Compound, Case, Functional, Remark, Result
bare Si(100) slab with p(2×2) dimer buckling, "C atom (in C6H15O3Si; bonded to 2 H, O and C; one of 2 alike) of reacted Si(OEt)4 (split into C6H15O3Si (on Si) and C2H5O (on Si)), coverage = 0.85/nm2", HSE06 ΔSCF on r²SCAN+rVV10 geometries, "its lab check passed, but had no case like this; other products may be lower; less sure, as electrons probably drifted into a level that the hole pulls down", C 1s XPS peak position on a binding-energy scale zeroed at the adsorbate-free surface's vacuum level and calibrated with one measured line 292.91 eV
OH-terminated α-cristobalite SiO2(101) bearing 4.9 single Si–OH groups per square nanometer, "C atom (in C16H36MgN4; bonded to 3 H and C; C-C 1.52 Å; one of 8 alike) of reacted bis(N,N'-diisopropylacetamidinato)magnesium (turned into C16H36MgN4 (with H2 from the slab, on O)), coverage = 0.61/nm2", r²SCAN ΔSCF on r²SCAN+rVV10 geometries, "its lab check passed, but had no case like this; other products may be lower", C 1s XPS peak position on a binding-energy scale zeroed at the adsorbate-free surface's vacuum level and calibrated with one measured line 290.53 eV
bare (-111) surface of monoclinic HfO2, "C atom (bonded to 3 H and N; one of 5 alike) of intact adsorbed HfCp(NMe2)3, coverage = 0.76/nm2", HSE06 ΔSCF on r²SCAN+rVV10 geometries, "its lab check passed, but had no case like this", C 1s XPS peak position on a binding-energy scale zeroed at the adsorbate-free surface's vacuum level and calibrated with one measured line 290.22 eV
bare NiAl (110) substrate, "C atom (bonded to O and Co; one of 2 alike) of intact adsorbed Co(CO)3(NO), coverage = 1.08/nm2", r²SCAN ΔSCF on r²SCAN+rVV10 geometries, "its lab check passed, but had no case like this", "C 1s BE (vs. E_F, one-point calibration to experiment) 286.37 eV"
β-Si3N4(0001) slab terminated by 6.0 NH2 and 6.0 NH per square nanometer of surface, "C atom (in C7H13HfN2; bonded to 3 H and N; one of 2 alike) of the adsorbed product of the step N-Hf(C5H5)(NMe2)2* + NH3 → N-Hf(C5H5)(NH2)(NMe2)* + HNMe2 (earlier: HfCp(NMe2)3 binds at N-H and loses NMe2 as HNMe2), coverage = 0.67/nm2", HSE06 ΔSCF on r²SCAN+rVV10 geometries, "its lab check passed, but had no case like this; the product may have lower forms", C 1s XPS peak position on a binding-energy scale zeroed at the adsorbate-free surface's vacuum level and calibrated with one measured line 289.73 eV
"Al2O3(0001) (α phase, clean surface)", "C atom (bonded to 2 H, C and Ga, and to Al of the surface) of intact adsorbed GaEt3, coverage = 0.73/nm2", r²SCAN ΔSCF on r²SCAN+rVV10 geometries, "its lab check passed, but had no case like this; at best metastable, as a reacted form is lower", C 1s XPS peak position on a binding-energy scale zeroed at the adsorbate-free surface's vacuum level and calibrated with one measured line 289.34 eV
pristine Ru(0001), "C atom (in C14H17Ru; bonded to 2 H and C, and to 2 Ru of the surface) of the adsorbed product of the step Ru(EtCp)2 → C14H17Ru* + H* (Ru(EtCp)2 dissociates at a C-H bond of an ethyl's CH3), coverage = 0.99/nm2", PBEsol ΔSCF on r²SCAN+rVV10 geometries, "its lab check passed, but had no case like this; the product may have lower forms", "C 1s BE (vs. E_F, one-point calibration to experiment) 284.38 eV"
O(2×1)/Mo(110) with threefold-hollow adsorption at θ_O = 0.5, "C atom (in C6H15O3Si; bonded to 3 H and C; one of 3 alike) of reacted Si(OEt)4 (split into C6H15O3Si (on Mo and O) and C2H5O (on Mo)), coverage = 0.89/nm2", RPBE ΔSCF on r²SCAN+rVV10 geometries, "its lab check passed, but had no case like this; other products may be lower; the hole is probably overscreened in this small cell; a charge-transfer final state, so the main line may lie higher", "C 1s BE (vs. E_F, one-point calibration to experiment) 285.73 eV"
pristine Ir(111), "C atom (bonded to H and 2 C, and to Ir of the surface) of intact adsorbed acetylacetone (enol), coverage = 0.98/nm2", r²SCAN ΔSCF on r²SCAN+rVV10 geometries, "its lab check passed, but had no case like this", "C 1s BE (vs. E_F, one-point calibration to experiment) 284.18 eV"
gaseous toluene, "C atom (bonded to H and 2 C; the 2nd highest in binding energy of 3 such), isolated molecule", r²SCAN ΔSCF on r²SCAN+rVV10 geometries, -, "C 1s BE (vs. E_vac, one-point calibration to experiment) 290.06 eV; carbon 1s core-electron binding energy shift (ΔCEBE) from C bonded to 4 H in gaseous CH4 -0.78 eV; initial-state C 1s chemical shift referenced to C bonded to 4 H atoms in the free CH4 molecule 0.59 eV; C 1s BE shift due to final-state effects, referenced to C with 4 bonded H neighbors in CH4 vapor -1.37 eV"
clean CoSi2(111) surface with Si–Co–Si trilayer termination, "C atom (in C4H10Ga; bonded to 2 H, C and Ga; one of 2 alike) of reacted GaEt3 (split into C4H10Ga (on Co and Si) and C2H5 (on Si)), coverage = 0.91/nm2", r²SCAN ΔSCF on r²SCAN+rVV10 geometries, "its lab check passed, but had no case like this; other products may be lower", "C 1s BE (vs. E_F, one-point calibration to experiment) 282.87 eV"
gaseous propene, "C atom (bonded to 3 H and C), isolated, in vacuum", r²SCAN ΔSCF on r²SCAN+rVV10 geometries, -, "C 1s BE (vs. E_vac, one-point calibration to experiment) 290.88 eV; carbon 1s core-electron binding energy shift (ΔCEBE) from C bonded to 4 H in gaseous CH4 0.03 eV; initial-state C 1s chemical shift referenced to C bonded to 4 H atoms in the free CH4 molecule 0.47 eV; C 1s BE shift due to final-state effects, referenced to C with 4 bonded H neighbors in CH4 vapor -0.44 eV"
bare Al(111), "C atom (in C8H10O2Ru; bonded to 3 C and Ru; one of 2 alike) of the adsorbed product of the step Ru(dmbd)(CO)3 → Ru(dmbd)(CO)2* + CO* (dmbd = 2,3-dimethylbutadiene), coverage 0.91 per nm²", PBEsol ΔSCF on r²SCAN+rVV10 geometries, "its lab check passed, but had no case like this; the product may have lower forms", "C 1s BE (vs. E_F, one-point calibration to experiment) 285.25 eV"
AlN(10-10) with one NH2 on each surface Al atom and one H on each surface N atom, "C atom (in C3H9Si; bonded to 3 H and Si; one of 3 alike) of the adsorbed product of the step N-H* + SiMe3(NMe2) → N-SiMe3* + HNMe2, coverage = 1.08/nm2", PBEsol ΔSCF on r²SCAN+rVV10 geometries, "its lab check passed, but had no case like this; the product may have lower forms", C 1s XPS peak position on a binding-energy scale zeroed at the adsorbate-free surface's vacuum level and calibrated with one measured line 288.32 eV
bare RuAl (110) substrate, "C atom (in C8H12Pt; bonded to 3 H and C) of reacted Pt(MeCp)Me3 (split into C8H12Pt (on Al and Ru), CH3 (on Al and Ru) and H (on Ru)), coverage = 1.00/nm2", r²SCAN ΔSCF on r²SCAN+rVV10 geometries, "its lab check passed, but had no case like this; other products may be lower", "C 1s BE (vs. E_F, one-point calibration to experiment) 284.55 eV"
pristine Cu(111), "C atom (bonded to 3 H and C; one of 2 alike) of intact adsorbed acetone, coverage = 1.14/nm2", PBEsol ΔSCF on r²SCAN+rVV10 geometries, -, "C 1s BE (vs. E_F, one-point calibration to experiment) 285.12 eV"